r²SCAN gives La2Ni3Si2 in C2/m a mean Bader charge on lanthanum atoms of 1.22 e, a mean Bader charge on nickel atoms of -0.60 e and a mean Bader charge on silicon atoms of -0.32 e.
r²SCAN gives MnCo2Zn2 in R-3m a mean Bader charge on manganese atoms of 0.49 e, a mean Bader charge on cobalt atoms of -0.26 e and a mean Bader charge on zinc atoms of 0.02 e.
r2SCAN+U+rVV10 predicts that Tl2Cu3NpF12 in R-3m has a mean Bader charge on thallium atoms of 0.92 e, a mean Bader charge on copper atoms of 1.46 e, a mean Bader charge on neptunium atoms of 2.74 e and a mean Bader charge on fluorine atoms of -0.74 e.
r²SCAN predicts that Sc2Au2In in P4/mbm has a mean Bader charge on scandium atoms of 1.64 e, a mean Bader charge on gold atoms of -1.57 e and a mean Bader charge on indium atoms of -0.15 e.
r2SCAN+U predicts that NiPtSbO6 in P42nm has a mean Bader charge on nickel atoms of 1.45 e, a mean Bader charge on platinum atoms of 1.87 e, a mean Bader charge on antimony atoms of 3.04 e and a mean Bader charge on oxygen atoms of -1.06 e.
r2SCAN+U predicts that FePdTeO6 in C2 has a mean Bader charge on iron atoms of 1.62 e, a mean Bader charge on palladium atoms of 1.51 e, a mean Bader charge on tellurium atoms of 3.37 e and a mean Bader charge on oxygen atoms of -1.08 e.
r²SCAN predicts that MgScSe2 in P-3m1 has a mean Bader charge on magnesium atoms of 1.69 e, a mean Bader charge on scandium atoms of 1.58 e and a mean Bader charge on selenium atoms of -1.63 e.
r²SCAN predicts that Sc4RuCu2Al in R-3m has a mean Bader charge on scandium atoms of 1.45 e, a mean Bader charge on ruthenium atoms of -2.20 e, a mean Bader charge on copper atoms of -1.22 e and a mean Bader charge on aluminum atoms of -1.17 e.
r2SCAN+rVV10 gives C4H18B10N2 in C2/c a mean Bader charge on carbon atoms of 0.53 e, a mean Bader charge on hydrogen atoms of -0.36 e, a mean Bader charge on boron atoms of 0.76 e and a mean Bader charge on nitrogen atoms of -1.60 e.
r²SCAN gives TiWMn in Cmcm a mean Bader charge on titanium atoms of 1.25 e, a mean Bader charge on tungsten atoms of -0.70 e and a mean Bader charge on manganese atoms of -0.55 e.
r2SCAN+rVV10 gives GdI2Cl in C2/m a mean Bader charge on gadolinium atoms of 1.96 e, a mean Bader charge on iodine atoms of -0.62 e and a mean Bader charge on chlorine atoms of -0.71 e.
r²SCAN gives Zr3ZnAl3 in C2/m a mean Bader charge on zirconium atoms of 1.07 e, a mean Bader charge on zinc atoms of -1.63 e and a mean Bader charge on aluminum atoms of -0.53 e.
r²SCAN gives TiNb3In in C2/m a mean Bader charge on titanium atoms of 0.91 e, a mean Bader charge on niobium atoms of -0.10 e and a mean Bader charge on indium atoms of -0.61 e.
r2SCAN+U predicts that Tl2InPuBr6 in P21/c has a mean Bader charge on thallium atoms of 0.72 e, a mean Bader charge on indium atoms of 0.76 e, a mean Bader charge on plutonium atoms of 1.94 e and a mean Bader charge on bromine atoms of -0.69 e.
r²SCAN predicts that Ba2Pt6SnGe in C2/m has a mean Bader charge on barium atoms of 1.39 e, a mean Bader charge on platinum atoms of -0.67 e, a mean Bader charge on tin atoms of 0.71 e and a mean Bader charge on germanium atoms of 0.52 e.
r²SCAN predicts that K2Ni2USe4 in P-1 has a mean Bader charge on potassium atoms of 0.80 e, a mean Bader charge on nickel atoms of 0.35 e, a mean Bader charge on uranium atoms of 1.89 e and a mean Bader charge on selenium atoms of -1.05 e.
r2SCAN+rVV10 gives N2TeSe2 in C2/m a mean Bader charge on nitrogen atoms of -0.01 e, a mean Bader charge on tellurium atoms of 0.91 e and a mean Bader charge on selenium atoms of -0.44 e.
r²SCAN gives La2Pd2Pt4Si in I4/mmm a mean Bader charge on lanthanum atoms of 1.68 e, a mean Bader charge on palladium atoms of -0.45 e, a mean Bader charge on platinum atoms of -0.98 e and a mean Bader charge on silicon atoms of 1.44 e.
r²SCAN predicts that LaAgAuIn in F-43m has a mean Bader charge on lanthanum atoms of 1.53 e, a mean Bader charge on silver atoms of -0.54 e, a mean Bader charge on gold atoms of -1.10 e and a mean Bader charge on indium atoms of 0.10 e.
r²SCAN predicts that W2RhIr2B5 in Imm2 has a mean Bader charge on tungsten atoms of 1.21 e, a mean Bader charge on rhodium atoms of -0.43 e, a mean Bader charge on iridium atoms of -0.49 e and a mean Bader charge on boron atoms of -0.20 e.
r2SCAN+U gives Sr2MnPaO6 in I4/mmm a mean Bader charge on strontium atoms of 1.65 e, a mean Bader charge on manganese atoms of 1.85 e, a mean Bader charge on protactinium atoms of 2.84 e and a mean Bader charge on oxygen atoms of -1.33 e.
r²SCAN predicts that Y3RuZn8 in R3m has a mean Bader charge on yttrium atoms of 1.51 e, a mean Bader charge on ruthenium atoms of -0.81 e and a mean Bader charge on zinc atoms of -0.47 e.
r2SCAN+rVV10 predicts that Ti2N2BrCl in Pmm2 has a mean Bader charge on titanium atoms of 2.07 e, a mean Bader charge on nitrogen atoms of -1.49 e, a mean Bader charge on bromine atoms of -0.54 e and a mean Bader charge on chlorine atoms of -0.63 e.
r²SCAN gives Sc2Cu2Ga in Immm a mean Bader charge on scandium atoms of 1.50 e, a mean Bader charge on copper atoms of -1.08 e and a mean Bader charge on gallium atoms of -0.84 e.
r²SCAN gives La2IrAl3 in P63/mmc a mean Bader charge on lanthanum atoms of 1.18 e, a mean Bader charge on iridium atoms of -3.80 e and a mean Bader charge on aluminum atoms of 0.48 e.
r²SCAN predicts that Ba2IF3 in P-3m1 has a mean Bader charge on barium atoms of 1.66 e, a mean Bader charge on iodine atoms of -0.77 e and a mean Bader charge on fluorine atoms of -0.85 e.
r²SCAN gives LaPd5Sn2 in Immm a mean Bader charge on lanthanum atoms of 1.56 e, a mean Bader charge on palladium atoms of -0.56 e and a mean Bader charge on tin atoms of 0.62 e.
r2SCAN+U predicts that Rb3Mn2Cl4F3 in Imm2 has a mean Bader charge on rubidium atoms of 0.87 e, a mean Bader charge on manganese atoms of 1.57 e, a mean Bader charge on chlorine atoms of -0.81 e and a mean Bader charge on fluorine atoms of -0.84 e.
r²SCAN predicts that K6O(AsO4)Cl in F-43m has a mean Bader charge on potassium atoms of 0.83 e, a mean Bader charge on arsenic atoms of 2.76 e, a mean Bader charge on oxygen atoms of -1.37 e and a mean Bader charge on chlorine atoms of -0.89 e.
r²SCAN predicts that Ni5PtSe8 in F-43m has a mean Bader charge on nickel atoms of 0.48 e, a mean Bader charge on platinum atoms of -0.07 e and a mean Bader charge on selenium atoms of -0.29 e.
r2SCAN+U+rVV10 predicts that MnZrI6 in P-31c has a mean Bader charge on manganese atoms of 1.21 e, a mean Bader charge on zirconium atoms of 2.04 e and a mean Bader charge on iodine atoms of -0.54 e.
r²SCAN predicts that ordered CaMg0.5Zn1.5 in R-3m has a mean Bader charge on calcium atoms of 1.27 e, a mean Bader charge on magnesium atoms of 1.14 e and a mean Bader charge on zinc atoms of -1.23 e.